- ordered In0.5Ga0.5Se (P63mc, No. 186): PET-OMat-S+D3(BJ) (machine-learned potential) elastic stiffness c44 8.83 GPa, VRH Poisson's ratio 0.276
- Hf2SnSiO8 (I-4m2): SevenNet-0+D3(BJ) (machine-learned potential) elastic stiffness c44 42.98 GPa, VRH Poisson's ratio 0.353, polycrystalline longitudinal elastic wave velocity vl 6.278 km s⁻¹, transverse wave speed cT in a polycrystalline solid 2.995 km s⁻¹, Debye temperature from elastic constants 438.1 K
- TiSnSr2O6 (P4/mmm, No. 123): rigid-ion Morse (force field) elastic stiffness c44 104.0 GPa
- Cd4YSbS2O2 (P4/mmm, No. 123): MACE-MPA-0 (machine-learned potential) elastic stiffness c44 10.45 GPa, highest zone-center phonon frequency of the computed cell 357.6 cm⁻¹
- InScYN3 (I4mm, No. 107): PET-OMAD-S (machine-learned potential) elastic stiffness c44 110.3 GPa, VRH Poisson's ratio 0.243, polycrystalline longitudinal elastic wave velocity vl 6.993 km s⁻¹, transverse wave speed cT in a polycrystalline solid 4.072 km s⁻¹, Debye temperature from elastic constants 575.9 K
- AlInO3 (R32, No. 155): PBE elastic stiffness c44 74.67 GPa, highest zone-center phonon frequency of the computed cell 649.2 cm⁻¹, VRH Poisson's ratio 0.305, polycrystalline longitudinal elastic wave velocity vl 7.176 km s⁻¹, transverse wave speed cT in a polycrystalline solid 3.803 km s⁻¹, Debye temperature from elastic constants 570.8 K
- Al2CS (R3m): PET-MAD-S 1.6+D3(BJ) (machine-learned potential) elastic stiffness c44 49.66 GPa
- Zn4Cd2Se3Te3 (P3m1, No. 156): MACE-MPA-0 (machine-learned potential) elastic stiffness c44 15.12 GPa, VRH Poisson's ratio 0.322